DFT results

Calculations on the point defect Al_C in C2S2F4 (Pbca, #61) with the study of a defect (r2SCAN+rVV10, against HSE06's band edges) yield a defect's formation energy in mid-gap, under the growth that favours it of 2.59 eV and a defect's formation energy in mid-gap on its cheapest site, under the growth that favours it of 2.59 eV. With r2SCAN+U, we obtain for the (10-14) surface of NaBi2FeO6 (R3) a surface energy of 0.74 J/m².